Computed values

Task: estimate the transition-state theory on optB88-vdW//r2SCAN+rVV10 (no better than guessing on published processes) result for the initial uptake of RuO4 after the inhibitor trimethylamine (100 Pa; a layer with a one-molecule gap in each cell wherever it stays) on bare Ru(0001) versus methylated amorphous SiO2 (a model of SiOCH), with 2.8 Si-CH3 and 1.4 OH per nm² (precursor at 10 Pa) (remark: r2SCAN+rVV10 missed its lab check on sticking probabilities; first steps on ideal surfaces, not a film's selectivity; one patch of a glass that a learned potential made; the slab may have a lower form; this approach missed its lab check on selectivity; uptake on Ru(0001) may be too high; uptake on SiOCH may be too low).
Answer: log10 of the Ru(0001)/SiOCH uptake rate ratio at 150 °C 12.0, log10 of the Ru(0001)/SiOCH uptake rate ratio at 250 °C 10.5 and log10 of the Ru(0001)/SiOCH uptake rate ratio at 350 °C 9.5